First-principles data

Crystal & Space group & System & Theory & Remark & Result \\
\hline
ScAg3As2O7N & Cm & far pair & r2SCAN+rVV10 & doubtful: it includes the strain energy of another functional's geometry & pair binding energy (negative = bound) -0.477 eV \\
MgTl2SiTe4 & I-42m & (100) surface, 12.5 Å film & TM & doubtful: it includes the strain energy of another functional's geometry & surface formation energy 0.3 J/m2 \\
LiTiSi2O6 & C2/c & (001) surface, 5.0 Å film & PBEsol & - & electron affinity 4.7 eV \\
ordered SnS$_{1.5}$Te$_{0.5}$ & No. 156 & neutral V$_{Te}$ defect, 24 atoms/cell & r2SCAN-L & - & density of states within about 0.4 eV of the Fermi energy 0.285 states/eV per atom \\
Ru$_6$CoCuAl$_8$ & No. 123 & - & HSE12 & doubtful & density of states within about 0.4 eV of the Fermi energy 0.276 states/eV per atom \\
Cu$_3$SbSe$_4$ & No. 215 & neutral V$_{Cu}$ defect, 32 atoms per supercell, pure elements as reference & PET-OMat-S (machine-learned potential) & - & defect formation enthalpy ΔH$_f$ 0.6 eV \\
(100)-oriented Zr$_2$WGe$_2$ surface & No. 127 & 13.6 Å thin film & HSE06 & - & calculated band gap 0.0 eV \\
(001)-oriented IrIn$_2$O$_6$ surface & No. 136 & 9.8 Å thin film & PBEsol & - & density of states within about 0.2 eV of the Fermi energy 0.605 states/eV per atom; DOS spin polarization near E$_F$ 15.30 %; maximum site-projected spin moment 0.206 Bohr magnetons \\
Pd$_3$Au$_3$Ag$_3$In$_4$Sn$_2$ & No. 146 & - & PBEsol & - & formation energy from the elements -0.2 eV atom⁻¹ \\
(001)-oriented BaPdGe surface & No. 198 & 6.7 Å thin film & r2SCAN+D3(BJ) & - & density of states within about 0.2 eV of the Fermi energy 0.524 states/eV per atom \\
Zr$_3$Se$_4$Te$_2$ & No. 12 & ultrathin sheet, thickness 1 layer & PET-MAD-S 1.6 (machine-learned potential) & doubtful: it includes the strain energy of another functional's geometry & formation energy from the elements -1.4 eV atom⁻¹ \\
Ti$_4$InC$_2$P & No. 187 & - & PBEsol & - & lowest optical-branch frequency at the BZ center (negative for an imaginary mode) 81.78 cm-1 \\
SnGeSi$_2$O$_8$ & No. 6 & N$_{O}$ defect (site 2 of 8), dopant: N, 12.5% & r²SCAN & - & total magnetization of the cell 1 Bohr magnetons \\
Ag$_2$Zn$_3$Ga$_2$ & No. 12 & - & PBEsol & - & average volume per atom 16 Å³ per atom \\
(10$\bar{1}$0)-oriented HfRuGa surface & No. 189 & 12.1 Å thin film & SevenNet-l3i5 (machine-learned potential) & - & surface formation energy 1.4 J/m2 \\
(10$\bar{1}$0)-oriented SrMg$_2$Au$_4$Al surface & No. 166 & 5.2 Å thin film & HSE06 & - & density of states within about 0.2 eV of the Fermi energy 0.331 states/eV per atom \\